Computed values

compound	space group	system	functional	WF [eV]
Co2 Gd1 Si2(001) surface	I4/mmm	terminated by Gd over Si	r2SCAN meta-GGA	2.9
In1 Sc2 Zn5(100) surface	Amm2	terminated by ScZn2In over ScZn3	r2SCAN meta-GGA	3.8
L12 FePt3(100) surface	Pm-3m	terminated by 2 Pt over FePt	r2SCAN meta-GGA	5.3
Nb2 Te3(201) surface	C2/m	terminated by Nb over Te, a half-occupied layer of Te and Te	r²SCAN+rVV10	3.9
V8 Zn1(101) surface	I4/mmm	terminated by 3 V over V2Zn	r2SCAN meta-GGA	3.6
CaMgAg	Pnma	(100) surface, ending in Ca over Mg	r2SCAN meta-GGA	2.8
delta-Ni2Al3(10-10) surface	P-3m1	terminated by a half-occupied layer of Al over NiAl	r2SCAN meta-GGA	4.2
tantalum nickel sulfide(021) surface	Cmcm	terminated by S over S, Ta, Ni and S	r²SCAN+rVV10	5.5